DFT results

Fm-3m Al(100) on top of P-3m1 MgBe2N2(10-11) by r2SCAN+rVV10 with HSE06 band edges (remark: this method failed a lab check: a barrier's change between two metals on one substrate) → electron barrier 3.32 eV, hole barrier 2.10 eV
R-3c CaCO3(0001) on P63/mmc WSe2(0001) by r2SCAN+rVV10 → shortest distance across 3.04 Å, interface dipole 0.0623 eV
Pca21 HfO2(100)/P-3m1 Ge2As2Te5(0001) junction by r2SCAN+rVV10 with HSE06 band edges → valence offset (film less substrate) -3.15 eV, conduction offset (film less substrate) 2.44 eV
Cmcm Y3Ge4(001) on top of Pm-3m HfRu(110) by r2SCAN+rVV10 → work of separation 2.99 J/m², shortest distance across 2.55 Å, contact potential -0.472 eV
La3CuGe3 in Imm2, (001) surface by r2SCAN → surface energy 0.6 J/m²
Ru(0001)/Hf-ended orthorhombic perovskite-type SrHfO3(101) stack by r2SCAN+rVV10 → spacing 2.13 Å
2D heterostructure ZrSe2/WSeS by r2SCAN+rVV10 with HSE06 band edges (remark: this method failed a lab check: barrier for holes) → hole barrier from the lower sheet into the upper 0.0681 eV
Be2Ge2AsP3 in C2 by HSE06 with spin-orbit coupling where it matters, over all directions → electron effective mass 0.42 electron masses
Cmcm Sr2Ta2O7(010) on top of Fdd2 Au2O3(110) by r2SCAN+rVV10 → shortest distance across 2.04 Å
Ge/Si0.46875Ge0.53125 on Si0.46875Ge0.53125(001) by HSE06 with spin–orbit coupling → electron barrier from the first layer into the second -0.208 eV, hole barrier from the first layer into the second 0.487 eV, computed first layer's gap 0.685 eV, computed second layer's gap 0.964 eV
Pm-3m TmTl(111) on Fm-3m Au(111) by r2SCAN+rVV10 → work of separation 3.16 J/m², shortest distance across 2.65 Å, contact potential -2.16 eV
P-62m TaN(11-20) on I4/mmm Ba2ZrO4(001) by r2SCAN+rVV10 with HSE06 band edges (remark: this method failed a lab check: a barrier's change between two metals on one substrate) → electron barrier 3.66 eV, hole barrier 0.947 eV